First-principles data

Compound  Symmetry  Case  Functional  Remark  Result
FeCo2AlC  P4/mmm  -  WC  -  calculated energy band gap 0.0 eV
W-Cu compound W2Cu  Fmmm  fixed W2Ag cell  DFT (PBEsol)  -  D(E) averaged from about 0.2 eV below to about 0.2 eV above EF 0.700 states/eV per atom; average vF 4.788 10⁵ m/s
Al2CS  P-4m2  -  M11  -  calculated energy band gap 5.8 eV
In3Al2P4Sb  Imm2  -1.6% uniaxial strain along [100]  DFT (PBEsol)  -  calculated smallest direct gap 0.491 eV
ordered In0.25Al0.75N  Pm  (010) in-plane biaxial strain of -2%  MGGAC  -  calculated smallest direct gap 3.210 eV
TaNb2Rh3  P4/mmm  -  r2SCAN+rVV10  -  D(E) averaged from about 0.2 eV below to about 0.2 eV above EF 0.765 states/eV per atom
monoclinic indium niobate  -  +4.5% [100]/[010] shear strain  DFT (r2SCAN)  -  energy relative to the unstrained structure 4.608 meV per atom; τ_shear 2.733 GPa
ordered FrMnBr0.5Cl2.5  Amm2  -  SCAN+rVV10  not the ground state; doubtful: it includes the strain energy of another functional's geometry  formation enthalpy -1.9 eV/atom
WNb2CN2  Amm2  -  optB88-vdW  -  D(E) averaged from about 0.2 eV below to about 0.2 eV above EF 0.128 states/eV per atom
lead manganese oxide (Pb2MnO3)  Immm  -  hybrid DFT (HSE06)  not the ground state  calculated energy band gap 0.0 eV
Ti2Sn3S7Se3  P3m1  uniaxial [11-20] strain of +1.5%  rVV10  -  cell length a 3.683 angstrom; lattice constant c 29.42 angstrom; density 4.349 g/cc; longest S bond length in the first coordination shell 2.625 angstrom; average strain perpendicular to the loading direction -0.389 %
Y3RhGa3Si2  P-62m  -  HSEsol  -  D(E) averaged from about 0.2 eV below to about 0.2 eV above EF 0.192 states/eV per atom
aluminum bismuth selenide (AlBiSe)  P21/m  uniaxial [010] strain of -1.2%  v2-sregTM  -  calculated energy band gap 0.4 eV
LuAgOS  Cmme  -  DFT (PBEsol)  -  bulk modulus K 93 GPa
La2FeZnO6  R-3  at 5 GPa  DFT (PBEsol)  -  D(E) averaged from about 0.2 eV below to about 0.2 eV above EF 0.543 states/eV per atom; spin polarisation of the electronic states near the Fermi level -99.99 %; maximum local spin moment 1.622 Bohr magnetons
lead cadmium telluride (Pb3CdTe4)  C2/m  -  DFT (PBEsol)  doubtful: the gap is so narrow that the bands may be inverted  electron effective mass 0.16 m_e